Simulation summary

crystal  space group  case  functional  remark  result
cubic sulphur hexafluoride  Im-3m  at 6 GPa  r2SCAN+D3(BJ)  doubtful  hole effective mass (harmonic mean over directions) 4.628 m0
monoclinic zinc metagermanate  P2<sub>1</sub>/m  -  rSCAN  doubtful  hole effective mass (harmonic mean over directions) 2.109 m0
triclinic C<sub>16</sub>H<sub>16</sub>N<sub>2</sub>Se<sub>4</sub>  P-1  -  HSE06+D3(BJ)  doubtful  hole effective mass (harmonic mean over directions) 3.195 m0
rhombohedral GaBN<sub>2</sub>  R3m  -  PBEsol  -  hole effective mass (harmonic mean over directions) 0.582 m0; G<sub>H</sub> 134.4 GPa; Young's modulus E in the Hill approximation 340.9 GPa; single-crystal elastic constant C11 386.4 GPa; single-crystal elastic constant C12 177.7 GPa
trigonal Hf<sub>2</sub>Zr<sub>2</sub>S<sub>7</sub>Se  P3m1  uniaxial strain ∥ [0001]: +2%, transverse dimensions constant  rev-vdW-DF2  -  hole effective mass (harmonic mean over directions) 0.296 m0; E<sub>strain</sub> 0.812 meV/atom; uniaxial normal stress (compression negative) 0.675 GPa
C5FeTe5  C2/c  -  MS-PBEl  -  hole effective mass (harmonic mean over directions) 0.591 m0
orthorhombic Na<sub>2</sub>PtS<sub>2</sub>  Immm  uniaxial strain ε = -1.6% along [010]  r²SCAN  -  hole effective mass (harmonic mean over directions) 1.121 m0; E<sub>strain</sub> 1.447 meV/atom; uniaxial normal stress (compression negative) -1.410 GPa
trigonal BaFeSbO<sub>6</sub>  P312  -  r²SCAN  -  hole effective mass (harmonic mean over directions) 2.119 m0; largest on-site spin moment 2.547 μB; median optical transition energy E<sub>med</sub> 4.047 eV
C4H4TlI3N2  P-1  +1.5% uniaxial strain along [010]  rVV10  doubtful  hole effective mass (harmonic mean over directions) 2.852 m0
CaSn2S3  P-3m1  -  LDA  -  hole effective mass (harmonic mean over directions) 0.195 m0; median optical transition energy E<sub>med</sub> 3.232 eV
monoclinic Pb<sub>4</sub>CdS<sub>2</sub>Te<sub>3</sub>  Cm  at 1 GPa  r²SCAN  -  hole effective mass (harmonic mean over directions) 0.235 m0
triclinic C<sub>24</sub>H<sub>12</sub>Cl<sub>6</sub>  P-1  -  rVV10  doubtful  hole effective mass (harmonic mean over directions) 3.676 m0
In2AlGa2P4As  Cm  +2.4% uniaxial strain along [100], other dimensions held  r²SCAN  -  hole effective mass (harmonic mean over directions) 0.220 m0; E<sub>strain</sub> 5.809 meV/atom; uniaxial normal stress (compression negative) 3.404 GPa
triclinic C<sub>18</sub>H<sub>12</sub>N<sub>4</sub>  P-1  biaxially strained by +1.5% in the (001) plane  non-SCC DFTB+LJ (tight binding)  doubtful  hole effective mass (harmonic mean over directions) 5.701 m0
tetragonal Pb<sub>2</sub>SnTi<sub>3</sub>O<sub>9</sub>  P4/mmm  -  mBJ  -  hole effective mass (harmonic mean over directions) 0.592 m0
triclinic C<sub>10</sub>H<sub>12</sub>O<sub>8</sub>  P-1  at 3 GPa  r2SCAN+D3(BJ)  -  hole effective mass (harmonic mean over directions) 3.693 m0
monoclinic Cs<sub>2</sub>BaCd<sub>2</sub>Se<sub>4</sub>  C2/m  -  vdW-DF-cx  doubtful  hole effective mass (harmonic mean over directions) 1.151 m0
orthorhombic Sc<sub>2</sub>TaNbO<sub>8</sub>  Pnc2  biaxially strained by -1.2% in the (001) plane  PBEsol  doubtful  hole effective mass (harmonic mean over directions) 0.892 m0
C4S6  P21/c  -2% biaxial strain in the (010) plane  TASK  -  hole effective mass (harmonic mean over directions) 2.471 m0
C12H8AuN5O3  C2  -  r2SCAN+D3(BJ)  doubtful  hole effective mass (harmonic mean over directions) 2.257 m0
tetragonal aluminium telluride  I4<sub>1</sub>md  -  WC  -  hole effective mass (harmonic mean over directions) 0.419 m0
orthorhombic Y<sub>2</sub>ScInN<sub>4</sub>  Cmmm  -  LMBJ  -  hole effective mass (harmonic mean over directions) 0.494 m0
orthorhombic Sc<sub>3</sub>SbIn<sub>2</sub>F<sub>14</sub>  Imm2  at 20 GPa  TASK  doubtful  hole effective mass (harmonic mean over directions) 3.024 m0
C5H4F2OS2  C2/c  -  rVV10  doubtful  hole effective mass (harmonic mean over directions) 3.269 m0